DFT results

r²SCAN+rVV10 gives TlC₂O₂ in Fmm2 a theoretical least direct gap of 2.36 eV.
r²SCAN+rVV10 gives NdYSbTe₃ in Pm a spin polarisation of the current, negative for the minority spin of 0.0 %, a root-mean-square Fermi velocity of 12.90 10⁵ m/s, a lowest plasma frequency of any direction of 0.59 eV, a resistivity times mean free path of 33.2 10⁻¹⁶ Ω m², a resistivity times mean free path, along the best axis of 22.2 10⁻¹⁶ Ω m² and a highest plasma frequency of any direction of 5.41 eV.
r²SCAN+rVV10 predicts that ThSbTe in I4/mmm has a density of 8.96 g/cm³, an energy above competing phases of 24 meV/atom, a cohesive energy of 5.09 eV/atom and a states at Fermi level of 0.38 per eV per atom.
r²SCAN+rVV10 predicts that K2HfCl6 in Fm-3m has a density of 3.22 g/cm³, an energy above competing phases of 9 meV/atom and a cohesive energy of 4.14 eV/atom.
a fit to the RPA's screening (on r²SCAN's bands) predicts that In₂Al₂Si₃O₁₀ in Fdd2 has an inverse range of the screening of 1.24 Å⁻¹.
r²SCAN+rVV10 predicts that PbTiO₃ in Amm2 has a formation energy of -2.60 eV per atom. When PbTiO3 (distorted CaTiO3 type, P4mm) is measured, the formation enthalpy is -286.5 kcal/mol (298 K).
r2SCAN meta-GGA predicts that AgBiCu2Te4 in I-42m has a density of 6.53 g/cm³, an energy above competing phases of 66 meV/atom, a cohesive energy of 2.83 eV/atom and a states at Fermi level of 0.52 per eV per atom.
r2SCAN meta-GGA gives Li₂GeO₃ in Cmc2₁ a density of 3.53 g/cm³, an energy above competing phases of 5 meV/atom and a cohesive energy of 4.72 eV/atom. As measured, it has a density of 3.53 g/cm³ (294 K).
DFT (PBEsol) predicts that Mg2Hg in P-62m has a phonon-limited resistivity at 300 K along the best direction of 9.48 μΩ cm, a ratio of the highest to the lowest resistivity by direction of 1.05, a phonon-limited resistivity at 77 K by Ziman's formula of 1.86 μΩ cm, a rise of the phonon-limited resistivity with temperature at 300 K of 0.35 % per K, a Drude lifetime of the electrons at 300 K of 15.1 fs and a plasma energy in PBEsol of 5.75 eV.
self-consistent phonons (a learned potential corrected by r²SCAN, on DFT's structure as the potential relaxed it when warm) gives SrZn₂N₂ in P3̄m1 (temperature: 300) a lowest static frequency in the superlattice at 300 K by SCPH in a potential corrected to r2SCAN of 47 cm⁻¹, a static frequency of the softest mode that doubles the cell at 300 K by SCPH in a potential corrected to r2SCAN of 84 cm⁻¹, a static frequency of the lowest optical mode at Γ at 300 K by SCPH in a potential corrected to r2SCAN of 125 cm⁻¹, a static frequency of the lowest optical mode at Γ, if it's polar, at 300 K by SCPH in a potential corrected to r2SCAN of 125 cm⁻¹, an anharmonicity σ at 300 K by SCPH in a potential corrected to r2SCAN of 0.26 and a volume at 300 K by SCPH in a potential corrected to r2SCAN of 13.60 Å³ per atom.
r2SCAN meta-GGA gives LuNiGa₂ in Cmcm a width of the hyperbolic range of photon energy of 0.00 eV, a chroma C* of 8, a lightness L* of 79, a redness a* of 2, a yellowness b* of 8 and a least plasma energy over polarisations of 3.52 eV.
DFT (PBE) predicts that NaNb2PTe2 in P-3m1 has a lowest plasma frequency of any direction of 0.16 eV, a highest plasma frequency of any direction of 2.03 eV, a root-mean-square Fermi velocity of 2.59 10⁵ m/s, a resistivity times mean free path of 54.8 10⁻¹⁶ Ω m², a resistivity times mean free path, along the best axis of 36.7 10⁻¹⁶ Ω m² and a spin polarisation of the current, negative for the minority spin of 0.0 %.